According to LAK on r²SCAN geometries, a Ga atom (with a share of the trapped electrons; neighbours O at 1.87, 1.89 and 1.92 Å; nearest metal Zn at 2.31 Å; 4.15 Å from the defect) at interstitial H (charge -1; as a hydroxyl; nearest metals Zn at 2.2 Å, Zn at 2.5 Å, Ga at 2.5 Å, Ga at 2.7 Å and Ga at 2.7 Å) in amorphous Ga-Zn oxide (Ga:Zn = 2:1) (remark: such values missed their lab check; a learned potential made the glass; the structure isn't a minimum in HSE06; metals trap two of the electrons; includes a lasting rearrangement of the glass) has a quadrupole interaction constant C_Q of the ⁷¹Ga nucleus of -34.1 MHz and an EFG asymmetry parameter η of 0.19.